DFT results

formula  space group  system  theory  remark  result
tetragonal BST 50/50  P4/mmm, no. 123  -0.75% uniaxial deformation along [001]  rigid-ion Morse (force field)  -  lowest zone-center optical phonon frequency (negative if imaginary) 118.1 cm-1
tetragonal Hf4Co4Si7  I4/mmm, no. 139  +2% uniaxial deformation along [001]  MACE-MPA-0 (machine-learned potential)  -  total energy per atom referenced to zero strain 5.329 meV atom⁻¹; uniaxial stress σ (positive in tension) 6.090 GPa
hexagonal Al2B2N3P  P-6m2, no. 187  -  HSE03  -  computed band gap 1.16 eV
Hf3S2Te3Se  -  two-dimensional structure  HSE06 hybrid DFT  doubtful: the step to a band edge, which was taken from another method's bands, may not hold here  computed smallest direct gap 1.525 eV
MoSSe  -  two-dimensional structure  DFT-LDA  doubtful  work function φ 5.26 eV
hexagonal RhW  P-6m2, no. 187  -  SCAN  -  DOS within ~0.2 eV of EF 0.779 states/eV per atom; mean Fermi speed 5.273 10⁵ m/s
hexagonal VMoS4  P-6m2, no. 187  +1% uniaxial deformation along [1-100]  rev-vdW-DF2  -  DOS within ~0.2 eV of EF 0.338 states/eV per atom; electron spin polarization in an energy window around EF -35.43 %; max. atomic spin moment ms 0.665 μ_B; total energy per atom referenced to zero strain 0.907 meV atom⁻¹; uniaxial stress σ (positive in tension) 1.808 GPa
trigonal Zn5CdS4Se2  P3m1, no. 156  -  MACE-MPA-0+D3(BJ) (machine-learned potential)  -  lowest zone-center optical phonon frequency (negative if imaginary) 29.21 cm-1